An ordered monolayer of the amine C4H11N (R-NH2 → RNH2*, R = butyl) on bare Mo(110) was studied in rev-vdW-DF2 (remark: this kind of calculation missed its lab check), where its packing density with the lowest energy per molecule (out of 3.58, 4.09 and 4.77) equals 3.58 molecules/nm².
Within r2SCAN with half a core hole, an O atom (of a hydroxyl; neighbours Zn at 2.05 Å (which has 4 O), Zn at 2.06 Å (4 O), Zn at 2.08 Å (5 O); H at 0.985 Å; 0.98 Å from the defect) at interstitial H (charge +1; as a hydroxyl; nearest metals Zn at 2.5 Å, Zn at 2.5 Å, Zn at 2.6 Å, Zn at 2.6 Å and Zn at 2.6 Å) in amorphous In-Zn mixed oxide with a molar In-to-Zn ratio of 1:3 (remark: such values missed their lab check; a learned potential made the glass; includes a lasting rearrangement of the glass) is found to have a shift of the onset of the O K-edge absorption (relative to the same atom without the defect) of 1.66 eV and a shift of the centroid of the O K-edge absorption (relative to the same atom without the defect) of 1.39 eV.
MoCl5 adsorbed on a full inhibitor layer of butanoic acid (bound by nPrCOOH + NH2* → C4H7O2* + NH3; 4.3 per nm²), less one molecule per cell, on amorphous Si₃N₄ surface with 4.3 NH₂ nm⁻² and 4.3 NH nm⁻² (1.16 nm² cell) was studied in HSE06-D3(BJ)//r2SCAN+rVV10 (remark: not checked against measurements; one patch of a glass that a learned potential made; the slab has a lower form), where its molecular adsorption energy (negative if bound) equals -0.99 eV.
Fe on Si's site in Si2N2O in Cmc21 (charge 0, spin 2, about C1 symmetry, nucleus: Si with 1 O at 1.62 Å and 3 N at 1.71 to 1.73 Å, 2.98 Å from the atom with the most spin) was studied in PBEsol on HSE06 geometries, where its net spin on the atom (in its Voronoi cell) equals 0.015 electrons.
Within r2SCAN on r2SCAN+rVV10 geometries, intact adsorbed H2O on α-cristobalite SiO₂(101) slab with single (Q3) silanols at a coverage of 4.9 nm⁻² (coverage 0.61 per nm²) is found to have a shift of the vacuum level by the adsorbate (relative to the adsorbate-free surface) of -0.35 eV.
Intact adsorbed CHF3 on bare C54-TiSi2(001) (coverage 0.64 per nm²) was studied in r2SCAN on r2SCAN+rVV10 geometries (remark: the thin slab distorts; the surface is metastable, as it has a lower form), where its work function with the adsorbate equals 3.69 eV.
The oxygen vacancy in cubic Y₂O₃ in Ia-3 (charge +1, spin 1/2, about C1 symmetry, nucleus: Y with 5 O at 2.16 to 2.29 Å, 3.71 Å from the atom with the most spin) was studied in PBEsol on HSE06 geometries (remark: hardly checked against measurements for such a metal; the orbital term is left out, and may be large; the isotropic part lacks core polarization), where its isotropic ⁸⁹Y hyperfine coupling a equals -25.0 MHz and its axial ⁸⁹Y hyperfine coupling b (A∥ = a + 2b) equals -4.08 MHz.
amorphous In-Zn oxide (In:Zn = 1:1) (defect-free) was studied in DFT (r2SCAN) (remark: such values missed their lab check, which had only other elements; a learned potential made the glass), where its mean size of the quadrupole coupling C_Q of ¹¹⁵In (mean over 4 quenched samples) equals 202 MHz, its mean size of the quadrupole coupling C_Q of ¹¹⁵In (lowest of 4 quenched samples) equals 196 MHz, its mean size of the quadrupole coupling C_Q of ¹¹⁵In (highest of 4 quenched samples) equals 205 MHz and its scatter (1σ) of the mean size of the quadrupole coupling C_Q of ¹¹⁵In (over 4 quenched samples) equals 4 MHz.